Simulation summary

Within RPBE//rev-vdW-DF2, the reaction N2* → 2 N* on Mo(110) precovered with 10.7 O per nm² (1.12 nm² cell) (remark: the layer rearranges into a higher form than its reference, and a lower one may exist; the layer has a lower arrangement that the search missed; the barrier may be far too high, as the path may not begin at the reactant's lowest pose) is found to have a reverse activation barrier from the separately adsorbed products of 3.51 eV.